First-principles data

At the WC level, K2CoNiF6 [P4/mmm, tetragonal] (remark: doubtful: a missing or small moment may come from starting with too little spin, or none) shows an energy of formation of -2.14 eV per atom.
According to PET-OMAD-S (machine-learned potential), InAlTe3 [R-3, rhombohedral] has an energy of formation of -0.27 eV per atom.
At the r2SCAN meta-GGA level, La7Ir3 [P63mc] shows an energy of formation of -0.64 eV per atom.
According to MACE-MPA-0 (machine-learned potential), InGa5As6 [Cm, monoclinic] has an energy of formation of -0.32 eV per atom.
In experiments on AuCd (phase not stated), the formation enthalpy is -9.28 kcal/mol (298.15 K). At the DFT (PBE) level, AuCd [P-6m2, hexagonal] (remark: doubtful: it includes the strain energy of another functional's geometry) shows an energy of formation of -0.11 eV per atom.
At the DFT (PBE) level, Ta2NbSi6 [C222] shows an energy of formation of -0.51 eV per atom.
At the DFT (PBE) level, Ho3Co6In5 [Immm] shows an energy of formation of -0.18 eV per atom.
At the PET-OMat-S+D3(BJ) (machine-learned potential) level, WMo3S8 [Cmcm, orthorhombic] shows an energy of formation of -1.00 eV per atom.
According to PET-OMat-S (machine-learned potential), In3AlP3As [Amm2, orthorhombic] has an energy of formation of -0.05 eV per atom.
At the DFT (PBEsol) level, Mg3CdZn2O6 [Cm, monoclinic] shows an energy of formation of -2.04 eV per atom.
According to DFT-LDA, Fe3Co3Pb2C2 [P-4m2, tetragonal] (remark: doubtful: it includes the strain energy of another functional's geometry) has an energy of formation of 0.12 eV per atom.
According to PBE+U, SrFeNiO4 [Cm, monoclinic] has an energy of formation of -1.84 eV per atom.
According to DFT (PBE), TaCu [C2/m] has an energy of formation of 0.25 eV per atom.
According to DFT (PBEsol), PbCdTe2 [P3m1, trigonal] has an energy of formation of -0.22 eV per atom.
According to DFT (PBE), HfZrO4 [P21/c, monoclinic] has an energy of formation of -3.49 eV per atom.
According to r2SCAN meta-GGA, BaMnS3 [P63/mmc, hexagonal] (remark: doubtful: it includes the strain energy of another functional's geometry) has an energy of formation of -1.46 eV per atom.
At the DFT (PBE) level, CsHgSb [P63/mmc, hexagonal] shows an energy of formation of -0.39 eV per atom.
At the PET-OMat-S (machine-learned potential) level, Sc3Al [P63/mmc] shows an energy of formation of -0.27 eV per atom.
According to r2SCAN meta-GGA, CdCoAl4 [Pmma] (remark: doubtful: it includes the strain energy of another functional's geometry) has an energy of formation of -0.14 eV per atom.
At the DFT (PBE) level, In2GaAlP4 [P3m1, trigonal] shows an energy of formation of -0.34 eV per atom.
At the RPBE level, MoPt2Ni2Si4 [P3m1] shows an energy of formation of -0.14 eV per atom.
According to DFT (PBE), Ta2MoLi [Fm-3m, cubic] has an energy of formation of 0.19 eV per atom.
At the PET-OMAD-S (machine-learned potential) level, Li2SnGa2As [P3m1, trigonal] shows an energy of formation of -0.27 eV per atom.
At the PET-OMat-S+D3(BJ) (machine-learned potential) level, RbKLa2Se4 [C2/m, monoclinic] shows an energy of formation of -1.83 eV per atom.
According to DFT-LDA, Ba2FeNbO6 [P4/mmm, tetragonal] (remark: doubtful: it includes the strain energy of another functional's geometry) has an energy of formation of -2.84 eV per atom.
According to SevenNet-l3i5 (machine-learned potential), HfGe3O8 [P-42m, tetragonal] has an energy of formation of -1.91 eV per atom.
In experiments on ScHO2 (orthorhombic), the formation enthalpy is -1093.3 kJ/mol, or -2.8328 eV/atom (298 K). At the MACE-MPA-0+D3(BJ) (machine-learned potential) level, ScHO2 [P21/m, monoclinic] shows an energy of formation of -2.81 eV per atom.
At the DFT (PBE) level, PtPdIr2Si4 [Pm] shows an energy of formation of -0.69 eV per atom.
At the vdW-DF-cx level, BiAsSe2 [P3m1] shows an energy of formation of -0.22 eV per atom.
At the SevenNet-0 (machine-learned potential) level, CePbCuO4 [I4mm, tetragonal] shows an energy of formation of -1.91 eV per atom.
According to DFT (PBEsol), La2Au2GeIn [P3m1] (remark: doubtful: it includes the strain energy of another functional's geometry) has an energy of formation of -0.72 eV per atom.
According to rev-vdW-DF2, HfPtSe2Te2 [P2/m, monoclinic] has an energy of formation of -0.59 eV per atom.